Simulation summary

Within PBEsol on r2SCAN geometries, one impact of a neutral 6.8 eV Xe atom on pristine platinum (111) surface (incident at 30° from the normal, on a line that passes 0.68 Å from Pt at the top and 1.95 Å from Pt at the top, slab at 0 K, at the moment of the greatest force on the projectile) (remark: not checked against measurements; one trajectory, not a mean) is found to have an E_pot − E_pot(slab at rest, projectile at ∞) of 3.54 eV.
B-doped wurtzite GaN with B on 8.33% of cation sites ((0001) film at +2% biaxial strain, one quasi-random Ga44B4N48 cell) was studied in DFT-PBEsol (remark: the same calculation in HSE06 missed its lab check), where its calculated Eg (counting any defect levels) equals 1.90 eV.
The reaction Ru(dmbd)(CO)3 → Ru(dmbd)(CO)2* + CO (Ru(dmbd)(CO)3 = tricarbonyl(2,3-dimethylbutadiene)ruthenium) at a full inhibitor layer of butylphosphonic acid (bound by BuPO3H2 + OH* → PC4H10O3* + H2O; 3.4 per nm²) on amorphous SiO2 with 4.1 OH per nm² (1.45 nm² cell, gas at 10 Pa) was studied in transition-state theory on optB88-vdW//r2SCAN+rVV10 (remark: not checked against measurements; from a constrained structure, not a true saddle; one patch of a glass that a learned potential made; the final products' energy is unknown; the slab has a lower form; with estimated vibrations), where its log10(net TOF / s⁻¹) at 150 °C, without competing reactions equals -52.6, its log10(net TOF / s⁻¹) at 250 °C, without competing reactions equals -42.8 and its log10(net TOF / s⁻¹) at 350 °C, without competing reactions equals -36.0.
Within PBE0-D3(BJ), the gas-phase reaction SiMe4 → SiMe3 + Me is found to have a reaction enthalpy for bond cleavage at 298 K of 372.7 kJ/mol and a reaction entropy at 298 K and 1 bar of 175 J/(mol K).
the loss of one Cl atom from adsorbed AlCl2 to the W(110) surface, leaving AlCl* and Cl* was studied in rev-vdW-DF2, where its length of the breaking Al-Cl bond in the transition state equals 2.55 Å, its magnitude of the TS imaginary frequency with the slab atoms held fixed equals 69 cm^-1, its net Bader charge of the adsorbate at the transition state equals 0.08 e and its ZPE correction to the forward barrier equals -0.01 eV.
an asymmetric Σ3 (55-7)/(-1-13) [1-10] tilt boundary in diamond-cubic germanium was studied in DFT-r2SCAN (remark: a lower structure may exist; may depend on the cell's size), where its d_min(Ge-Ge) equals 2.40 Å.
Within PBEsol on rescaled r2SCAN geometries, a neutral Ti-site vacancy (VTi) in Ti2N in P4_2/mnm (removed Ti referred to the pure element) (remark: not checked against measurements) is found to have a formation energy of 4.06 eV.
outward migration of hydrogen at Rh(110) (1.6 H atoms/nm², from its most stable site up to 2.15 Å deep to that on the surface, no tunneling) was studied in BEEF-vdW + harmonic transition-state theory on rescaled rev-vdW-DF2 geometries and vibrations, where its log₁₀(k/s⁻¹) at 200 °C equals 12.1, its log₁₀(k/s⁻¹) at 300 °C equals 12.3 and its log₁₀(k/s⁻¹) at 400 °C equals 12.4.
Within rev-vdW-DF2//r2SCAN+rVV10, the removal of one surface atom as CuO(g) on O/Cu(110) with 1.4 O atoms nm⁻² adsorbed on the originally clean surface (0.72 nm² cell) (remark: not checked against measurements; an upper bound) is found to have a minimum removal energy over the sites sampled, any ligands coming from the surface of 5.16 eV.
Within ωB97X-D3(BJ), the transition state for the gas-phase protolysis reaction Ti(CH3)Cl3 + HCl → TiCl4 + CH4 (singlet path) is found to have an imag. freq. (abs. value) of 611 cm^-1 and a net Hirshfeld charge on the first reactant moiety of -0.03 e.
The vacancy-N pair (VO–NO) in InGaZnO4 in P2/m (with its cations ordered, on the O site with 2 Ga + 2 Zn neighbours at a mean 2.03 Å and the O site with 3 In + 1 Zn neighbours at a mean 2.12 Å, net spin 0 μB at charge +3 and 1 μB at charge +2) was studied in HISS (remark: one charge is never the lowest (negative U); a lower electronic state was found; the pair isn't bound at some charges; such values missed their lab check), where its reorganisation energy λ for q = +3, starting at the q = +2 equilibrium geometry equals 2.51 eV.
pyrrole adsorbed on Si(100)-(2×1), with one OH and one H on each dimer, and every OH on the same side of the row (coverage 0.85 per nm², intact) was studied in r2SCAN+rVV10 (remark: not checked against measurements), where its electronic adsorption energy ΔE_ads, exothermic negative equals -0.62 eV.